First-principles data

crystal  space group  case  functional  remark  result
Ta<sub>4</sub>Nb<sub>3</sub>  P6/mmm, no. 191  -3.6% biaxial strain parallel to (0001), zero out-of-plane strain  hybrid DFT (HSE06)  -  DOS within ~0.2 eV of E<sub>F</sub> 0.657 states/eV per atom; energy difference ΔE with respect to the unstrained lattice 67.07 meV atom⁻¹; mean in-plane stress (negative in compression) -17.91 GPa
ordered Hf<sub>0.2</sub>Zr<sub>0.8</sub>  Immm, no. 71  biaxially strained by -2% in the (010) plane  DFT (PBEsol)  -  DOS within ~0.2 eV of E<sub>F</sub> 0.942 states/eV per atom; energy difference ΔE with respect to the unstrained lattice 11.36 meV atom⁻¹; mean in-plane stress (negative in compression) -4.189 GPa
HfAgPtZn  I-4m2, no. 119  -  r²SCAN+SOC  -  DOS within ~0.2 eV of E<sub>F</sub> 0.495 states/eV per atom; mean magnitude of the group velocity on the Fermi surface 5.132 10⁵ m/s
AgPt  P4/nmm, no. 129  -  DFT (PBEsol)  -  DOS within ~0.2 eV of E<sub>F</sub> 0.873 states/eV per atom; mean magnitude of the group velocity on the Fermi surface 4.057 10⁵ m/s; directionally averaged bare plasma frequency 6.023 eV; intraband plasma frequency ω<sub>p</sub> (E ∥ ab) 6.733 eV; Drude ħω_p (c-axis component) 4.263 eV; ρ<sub>0λ</sub> averaged over transport directions 8.194 10⁻¹⁶ Ω m²
indium monotelluride-II  -  biaxially strained by -1.2% in the (111) plane  hybrid DFT (HSE06)  doubtful: the k-mesh, or the interpolation on it, may be too coarse  DOS within ~0.2 eV of E<sub>F</sub> 0.450 states/eV per atom; mean magnitude of the group velocity on the Fermi surface 9.990 10⁵ m/s
LaNiO<sub>3</sub>  Imma, no. 74  strained +0.75% in shear between [010] and [001]  DFT (PBEsol)  -  DOS within ~0.2 eV of E<sub>F</sub> 0.367 states/eV per atom; energy difference ΔE with respect to the unstrained lattice 0.149 meV atom⁻¹; stress in shear 0.580 GPa
Ca<sub>3</sub>Y  Pm-3m, no. 221  -  DFT (PBEsol)  -  DOS within ~0.2 eV of E<sub>F</sub> 2.068 states/eV per atom; mean magnitude of the group velocity on the Fermi surface 1.948 10⁵ m/s; directionally averaged bare plasma frequency 3.117 eV; ρ<sub>0λ</sub> averaged over transport directions 14.46 10⁻¹⁶ Ω m²
Mg<sub>2</sub>Sc<sub>6</sub>O  Fm-3m, no. 225  -  HISS  -  DOS within ~0.2 eV of E<sub>F</sub> 0.691 states/eV per atom; shear modulus (VRH average) 46.20 GPa; Young's modulus E in the Hill approximation 112.5 GPa; elastic stiffness constant C<sub>11</sub> 101.8 GPa; elastic stiffness constant C<sub>12</sub> 48.48 GPa; elastic stiffness constant C<sub>44</sub> 66.78 GPa